* ZnBe2Si3N6 [C2]: DD-RSH-CAM with spin-orbit coupling theoretical bandgap 5.47 eV
* Zn6Fe10S21 [P1]: HSE theoretical bandgap 1.34 eV
* nickel(II) aluminate [R-3m]: r2SCAN+U+rVV10 bulk modulus B 82 GPa
* Lu2RuO5 [C2/c]: r²SCAN net magnetic moment μ 0.00 μB/atom
* VMoF7 [Imma]: r2SCAN+U mean atomic volume 15.5 Å3/atom
* TaVRu2 [Fm-3m]: r²SCAN mean atomic volume 14.8 Å3/atom
* magnesium tetraborate [Ama2]: r2SCAN+rVV10 G-modulus 149 GPa, Young's modulus 362 GPa
* Sb2SiTe5 [P-1]: r2SCAN+rVV10 E_form -0.01 eV per atom
* NaNiO2 [P3121]: HSE theoretical minimum vertical gap between the valence and conduction bands 2.95 eV, mass density 3.69 g/cc, E_hull (compound itself excluded from the hull) 153 meV atom⁻¹ [observed: NaNiO2 (monoclinic low-temperature form, C2/m): density 4.72 g/cm³]
* NdW2O7(001) slab [I4/mmm]: r²SCAN work function φ 6.24 eV
* LiFeSe2 [P3m1], (01-11) surface: r²SCAN γ_surf 0.26 J/m²
* Pt2MnAl [I4/mmm]: the RPA on formation and cohesion (on r2SCAN's orbitals) E_coh (RPA) 5.06 eV per atom
* ordered In0.25Ga0.75Sb [Pmn2_1]: r2SCAN+rVV10 E_form -0.19 eV per atom
* Ti4GaB7 [Cmcm], (010) surface: r²SCAN γ_surf 0.27 J/m²
* CeNiAl4 [Cmcm]: r²SCAN largest site-resolved magnetic moment 0.79 μ_B, magnetic polarization J 0.00 T, absolute value of the spin polarization at E_F 0.00 %, energetic preference for ferromagnetism over the lowest-lying alternative ordering -12 meV per magnetic atom
* BiCuVO6 [P1]: r2SCAN+rVV10 E_form -1.58 eV per atom
* MgMn3O4 [P-43m]: r2SCAN+U bulk modulus B 120 GPa
* Cs4(CN)I3(11-23) slab [R3m]: r²SCAN γ_surf 0.12 J/m²
* CaMo4Au2 [P4mm]: r²SCAN mean atomic volume 19.0 Å3/atom
* TiTa3O8 [Immm]: r²SCAN largest site-resolved magnetic moment 0.70 μ_B, magnetic polarization J 0.05 T, absolute value of the spin polarization at E_F 29 %
* Fe4S3 [P6_3]: r2SCAN+rVV10 E_form -0.38 eV per atom
* Y2Mn2O3Se2 [I4/mmm]: r²SCAN G-modulus 41 GPa, Young's modulus 108 GPa
* Ni2SnRuO6 [P-1]: r2SCAN+U+rVV10 E_form -1.39 eV per atom
* ZrNb3Fe8 [P-3m1]: r²SCAN bulk modulus B 158 GPa